First-principles data

## C18H8N4O2 (space group C2/m)
MACE-MPA-0 (machine-learned potential) results
remark: doubtful: it includes the strain energy of another functional's geometry
formation energy from the elements: -0.15 eV/atom

## O1 Y2 (space group P-3m1)
RPA@r²SCAN results
formation energy from the elements: -1.99 eV/atom